Within DFT-HSE06, substitutional Ta on the Ga site in GaN (charge +1, spin 1/2, about Cs symmetry, nucleus: Ga with 4 N at 1.92 to 1.96 Å, 3.27 Å from the atom with the most spin, mean of 2 alike) is found to have a ⁶⁹Ga nuclear quadrupole coupling eQV_zz/h of 11.8 MHz, a η of 0.61, a net spin within the atom's Voronoi cell of 0.013 electrons, a s contribution to the site's PAW-sphere spin magnetisation of 0.007 electrons and an integrated p spin density inside the atomic PAW sphere of 0.008 electrons.